| formula | symmetry | system | method | remark | result |
|---|---|---|---|---|---|
| cleavage of hydrogen from surface-bound AlH$_3$, with AlH$_2$ and H both staying adsorbed, on NiAl(100) terminated by aluminum | - | - | optB88-vdW//rev-vdW-DF2 | this method puts whole depositions too far uphill | reaction energy with each species adsorbed separately -0.06 eV |
| gallium interstitial close to the amorphous HfO$_2$/amorphous In$_3$GaZn$_2$O$_8$ interface | - | 0.0 Å into the amorphous In3GaZn2O8 from interface 2, bonded to 4 O at charge +3, bonded to 1 Ga + 3 O at charge +1 | TASK | one site in one model; one charge is only metastable; includes a wider rearrangement of the stack; not converged with the cell's size; the same calculation in HSE06 missed its lab check | ε(+3/+2) − E$_{VBM}$, a-In$_3$GaZn$_2$O$_8$ 3.47 eV |
| β-Si$_3$N$_4$(0001) surface with 6.0 NH$_2$ and 6.0 NH groups per nm² | - | Cl atom (in Cl3H5HfN3Ti; bonded to Ti; accepting 2 H bonds from N) of the adsorbed product of the step Hf-N-H* + TiCl4 → Hf-N-TiCl3* + HCl (earlier: HfCl4 binds at N-H and loses Cl as HCl, then NH3 replaces the grafted group's Cl with NH2, releasing HCl (three times)), coverage 0.67 × 10¹⁴ cm⁻² | r2SCAN+rVV10 | the product may have lower forms | bond distance R(Cl–Ti) 2.54 Å; minimum H-to-acceptor distance in H-bonds accepted from nitrogen donors 2.26 Å; vertical distance above the highest heavy atom of the adsorbate-free surface 2.1 Å |
| reaction Mo(CH2CHCH2)Cp(CO)2* → Mo(CH2CHCH2)(CO)2* + (Cp)* on Mo(321) precovered with 10.8 NH per nm² | - | A = 1.67 nm² | optB88-vdW//rev-vdW-DF2 | the same calculation in rev-vdW-DF2 missed its lab check on clean surfaces' barriers; an adsorbed state may be short-lived; it may split as it lands; the path may rise further; only an estimate, as no saddle converged | reaction barrier measured from the adsorbed reactant 1.88 eV |
| Ti diffusion along the coincidence interface of Cu(111) with two sheets of graphene | - | 12 surface cells on 13 of graphene, rotated 16.1°, with graphene strained by -1.5% and -1.5% | RPBE+D4 | the same calculation in r2SCAN missed its lab check; an idealized interface; its electronic state is unsure; its dispersion energy is unsure | segregation energy referenced to the solute's lowest-energy site in bulk Cu (negative values favor segregation) -0.20 eV |
| the gas-phase dissociative ionization e⁻ + AsMe2(NHtBu) → AsMe(NHtBu) + CH3⁺ + 2 e⁻ | - | - | PBE0-D3(BJ)//ωB97X-D3(BJ) | not checked against measurements | E$_{th}$ (thermochemical, 0 K) 12.52 eV |
| 4H-SiC with SiO$_2$ films on its polar faces | - | O atom (bonded to 2 Si at 1.61 to 1.63 Å with an angle of 137°; 4.7 Å from the defect's centre; 5.3 Å into the amorphous SiO2 from the interface at the C face (000-1) of 4H-SiC) at an O vacancy (charge 0; 2.5 Å into the amorphous SiO2 from the interface at the C face (000-1) of 4H-SiC) in a stack | PBEsol ΔSCF on HSE06 geometries | atoms' shifts narrowly missed their lab check; one small model of the interface | O 1s BE shift vs. the same atom without the defect -0.04 eV; O 1s core-level shift in the initial-state approximation, with respect to the same atom in the absence of the defect 0.03 eV; final-state (screening) contribution to the O 1s binding energy shift relative to the same atom in the defect-free structure -0.07 eV |
| a-InGaZnO (In:Ga:Zn = 2:1:3) | - | O atom (bonded to 2 Ga and 1 Zn; 3.89 Å from the defect) at an O vacancy with two H 3.6 and 3.9 Å away (charge +2; as one H on metal and a hydroxyl; the missing O was bonded to 1 In and 3 Zn; the metals nearest to the vacant site are Zn at 1.7 Å, Zn at 2.2 Å, Zn at 2.2 Å, In at 2.5 Å and Zn at 3.0 Å) | HSE06 on r2SCAN geometries | such values missed their lab check; a learned potential made the glass | ¹⁷O QCC (C_Q) 4.96 MHz |
| polar Pca2₁ phase of Hf$_{0.5}$Zr$_{0.5}$O$_2$ with 6.25 cat.% Y and 6.25 cat.% Ta | - | film constrained in plane to the (001) net of the polar phase, biaxially strained by +2%, own lowest-energy orientation, alloy modeled by one Hf$_{14}$Zr$_{14}$Y$_2$Ta$_2$O$_{64}$ SQS | r2SCAN+rVV10 | - | average Bader charge per Y atom 2.25 e; average Bader charge per Hf atom 2.73 e; average Bader charge per Zr atom 2.69 e; average Bader charge per Ta atom 3.03 e; average Bader charge per O atom -1.35 e |
| short-circuited Pd(110)/Pca2_1-Hf$_{0.5}$Zr$_{0.5}$O$_2$(001)/Pd(110) heterostructure | - | idealized single-domain stack with sharp interfaces, ordered alloy film of 8 cation planes, its in-plane lattice imposed on cubic close-packed Pd, polarization taken as the change from cubic fluorite | r2SCAN+rVV10 | the same calculation in HSE06 missed its lab check; an electrode reconstructed | electron Schottky barrier height with polarization pointing away from the interface 2.54 eV; Schottky barrier for electrons Φ$_{Bn}$ (P toward the contact) 3.02 eV; hole Schottky barrier height with polarization pointing away from the interface 2.06 eV; p-type Schottky barrier with polarisation pointing towards the interface 1.59 eV |
| subsurface interstitial N under the Al-terminated Al3Ta(110) surface | - | the most weakly bound atom of an adsorbed layer of 4.3 N atoms/nm² (3 per cell), with the others left on the surface, most stable site up to 2.15 Å deep | rev-vdW-DF2 | this method missed its lab check on pure metals | energy relative to adsorbed N 0.14 eV |
| α-cristobalite SiO2(101) with 4.9 F per nm² | - | etch step (*O)SiF3 + HF(g) + NH3(g) → *OH + NH3(g) + SiF4(g) (HF breaking the last Si-O back bond, with NH3 as the proton's relay; once the site has reacted with 2 HF), 1.63 nm² cell | transition-state theory on r2SCAN+rVV10 | this method missed its lab check on barriers; a barrierless path may exist; a higher saddle may lie on the way; the products lie above the transition state; the saddle covers only a later part of the step | log10 rate constant for passage from the start of the path through the transition state (s⁻¹, T = 25 °C) 5.7; log10 rate constant for passage from the start of the path through the transition state (s⁻¹, T = 250 °C) 8.8; log10 rate constant for passage from the start of the path through the transition state (s⁻¹, T = 600 °C) 10.5 |
| 2H-molybdenum disulfide | - | titanium–selenium defect pair (TiMo–SeS), 2H polytype, at the measured lattice, charge -2, atom: Se with 1 Ti at 2.52 Å, 2 Mo at 2.52 Å and 7 S at 3.18 to 3.22 Å, part of the defect | PBEsol ΔSCF on r2SCAN geometries | such values missed their lab check, which had only other elements | Se 3d XPS chemical shift vs. Se on the S site (q = 0) -1.21 eV |
| hexagonal gallium nitride | - | zinc–fluorine defect pair (ZnGa–FN), charge 0, spin 1/2, about C1 symmetry, nucleus: Ga with 4 N at 1.94 to 1.95 Å, 3.16 Å from the atom with the most spin | PBEsol on HSE06 geometries | this charge is never the stable one; the isotropic part lacks core polarization | gallium-69 contact hyperfine constant 89.3 MHz; anisotropic part (A∥ − a$_{iso}$)/2 of the ⁶⁹Ga hyperfine interaction 2.95 MHz |
| Si(110) slab with H atoms on the remaining surface sites | - | band of the bend of SiH bonded to Ge and two Si (2 modes per cell) at the reacting site after the step B2H6(g) → BH3* + BH3(g) (at two bonded surface atoms (bare Ge and bare Ge)), simulation cell of 1.3 nm² | r2SCAN+rVV10 | not checked against measurements; the product may have lower forms | infrared intensity I$_⊥$ (per cell, field perpendicular to the surface plane) 0.8 km/mol |
| divanadium nitride (V$_2$N) | P-31m | interstitial fluorine diffusion, along the fastest diffusion direction, in the (001) plane | RPBE + harmonic transition-state theory on rescaled r2SCAN geometries and vibrations | not checked against measurements; reaching this path from the most stable site may cost more | common logarithm of the diffusion constant in m² s⁻¹ at 100 °C -13.3; common logarithm of the diffusion constant in m² s⁻¹ at 400 °C -10.3; common logarithm of the diffusion constant in m² s⁻¹ at 800 °C -9.0; effective activation energy of diffusivity, −k$_B$ d(ln D)/d(1/T), at 400 °C 0.49 eV; log10 D$_0$ (D$_0$ in m²/s, T = 400 °C) -6.6 |